Crystal, Space group, Theory, Formation energy referenced to the Ima2 phases of Ba₂InGaO₅ and Sr₂InGaO₅ [meV per atom]
BaSr3In2Ga2O10, P1, DFT-PBEsol, 2.144